| crystal | space group | method | bulk elastic modulus [GPa] |
|---|---|---|---|
| monoclinic Sc2Pb3Ge | Pm | DFT-PBEsol | 67 |
| monoclinic ordered Pt2ZnSi0.75Ge0.25 | Cm | MACE-MPA-0 (machine-learned potential) | 108 |
| orthorhombic ordered Ta0.8Nb0.2W | Cmmm | DFT-PBEsol | 259 |
| monoclinic ZrMo3Hf2Ta2C4N4 | C2/m | PET-MAD-S 1.6 (machine-learned potential) | 259 |